Calculations on a Co atom occupying a Zr lattice site (CoZr) in baddeleyite (ZrO2) with G₀W₀@r2SCAN + r2SCAN relaxation energies (remark: less sure for a partly filled d or f shell; a charge may not be stable; the carriers may be the host's own; the host's gap may be too narrow; not converged with the cell's size; not checked against measurements) yield a transition level ε(3+/2+) measured from the VBM of 0.25 eV.
Calculations on Mo on B's site in free-standing monolayer h-BN with rev-vdW-DF2 (remark: such values missed their lab check) yield a transition level ε(+/0) measured from the VBM of 0.42 eV and a Fermi-level position of the +1/0 charge-state transition, with the vacuum level as zero of -5.55 eV.
Calculations on interstitial C in 4H-SiC (P63mc) (in its lowest form at each charge) with HSE06 (remark: the spin is unsure; not checked against measurements) yield a transition level ε(+/0) measured from the VBM of 1.51 eV, a pressure coefficient of the (+1/0) transition level relative to the valence band maximum of 8 meV/GPa and a d(EC − ET)/dp, +1/0 level of -6 meV/GPa.
Calculations on Sc on Ge's site in alpha-GeTe (R3m) with HSE06 + a hydrogenic model with r2SCAN's band mass (remark: spin-orbit coupling matters here, and is left out; less sure for a partly filled d or f shell; this method missed its lab check) yield a transition level ε(+/0) measured from the VBM of 0.73 eV and a donor ionization energy (+/0) of 0.00 eV.
Calculations on a Zn atom occupying an Al lattice site (ZnAl) in Al7InN8 (Cm, monoclinic) (ordered compound, not a random alloy, Wyckoff site 4b, 4 × N at d_avg = 1.90 Å) with DD-RSH-CAM (remark: a lower state may be missing; this method missed its lab check) yield a transition level ε(+/0) measured from the VBM of 0.45 eV, a donor ionization energy (+/0) of 4.77 eV, an acceptor ionization energy (0/-) of 1.40 eV and a transition level ε(0/-) measured down from the CBM of 3.83 eV.
With HSE06, we obtain for a Fe atom occupying a Si lattice site (FeSi) in low quartz (SiO2) (net magnetization 3 μB (q = +1), 4 μB (q = 0)) a transition level ε(+/0) measured from the VBM of 0.53 eV and a donor ionization energy (+/0) of 7.29 eV.
With HSE06, we obtain for F on O's site next to interstitial F in bixbyite In2O3 (Ia-3) (in its lowest form at each charge) (remark: not checked against measurements) a transition level ε(+/0) measured from the VBM of 0.36 eV, a pressure coefficient of the (+1/0) transition level relative to the valence band maximum of -11 meV/GPa and a d(EC − ET)/dp, +1/0 level of 48 meV/GPa.
Calculations on a N atom occupying an O lattice site (NO) in rutile GeO2 (P42/mnm, tetragonal) with r2SCAN with HSE06 band edges (remark: the host's gap may be too narrow; this method missed its lab check) yield an acceptor ionization energy (0/-) of 2.39 eV and a transition level ε(0/-) measured down from the CBM of 1.37 eV.
Calculations on a Bi atom occupying a Zn lattice site (BiZn) in GaInZnO4 (R3m, rhombohedral) with HSE06 + a hydrogenic model with r2SCAN's band mass (remark: spin-orbit coupling matters here, and is left out; the host's gap may be too narrow) yield a transition level ε(+/0) measured from the VBM of 3.01 eV and a donor ionization energy (+/0) of 0.03 eV.
Calculations on an Au–In defect pair (AuSi–InSi) in diamond cubic Si (Fd-3m, cubic) (net magnetization 1 μB (q = -1), 0 μB (q = -2)) with HSE06 yield a transition level ε(-/2-) measured from the VBM of 1.09 eV and a transition level ε(-/2-) measured down from the CBM of 0.05 eV.
Calculations on substrate-free 1L 2H-WSe2 with one Sc adatom with r2SCAN+rVV10 (remark: the carrier is lower when delocalised; the same atoms are lower as another defect; such values missed their lab check) yield an acceptor ionization energy (0/-) of 2.15 eV, a transition level ε(0/-) measured down from the CBM of -0.45 eV and a Fermi-level position of the 0/-1 charge-state transition, with the vacuum level as zero of -3.19 eV.
Calculations on an Al atom occupying a Si lattice site (AlSi) in sinoite (Si2ON2) with DD-RSH-CAM (remark: a lower state may be missing; the host's gap may be too wide; this method missed its lab check) yield a transition level ε(+/0) measured from the VBM of 1.09 eV, a donor ionization energy (+/0) of 7.01 eV, an acceptor ionization energy (0/-) of 1.83 eV and a transition level ε(0/-) measured down from the CBM of 6.27 eV.
With DD-r2SCAN, we obtain for a vacancy of O in HfZrO4 (Pc) (an ordered alloy, in its lowest form at each charge) (remark: its two charges lie on unlike sites or axes; not checked against measurements) a transition level ε(+/0) measured from the VBM of 4.29 eV, a pressure coefficient of the (+1/0) transition level relative to the valence band maximum of -5 meV/GPa and a d(EC − ET)/dp, +1/0 level of 19 meV/GPa.
Calculations on the in-layer C interstitial defect in free-standing ML 2H-MoSe2 with HSE06 (remark: the same atoms are lower as another defect; such values missed their lab check) yield a transition level ε(+/0) measured from the VBM of 0.10 eV, a donor ionization energy (+/0) of 1.88 eV and a Fermi-level position of the +1/0 charge-state transition, with the vacuum level as zero of -5.62 eV.
Calculations on the adsorbed Sn atom on suspended monolayer SnSe with the puckered, black-phosphorus-like structure with dielectric-dependent range-separated hybrid r2SCAN (remark: the defect holds the carrier little better than the perfect sheet does; an unsure charge correction; such values missed their lab check) yield a transition level ε(-/2-) measured from the VBM of 1.91 eV, a transition level ε(-/2-) measured down from the CBM of 0.29 eV and a Fermi-level position of the -1/-2 charge-state transition, with the vacuum level as zero of -3.18 eV.
Calculations on Hf on Mo's site beside a vacancy of S in free-standing monolayer 2H-MoS2 with HSE06 (remark: such values missed their lab check) yield a transition level ε(-/2-) measured from the VBM of 1.92 eV, a transition level ε(-/2-) measured down from the CBM of 0.30 eV and a Fermi-level position of the -1/-2 charge-state transition, with the vacuum level as zero of -4.46 eV.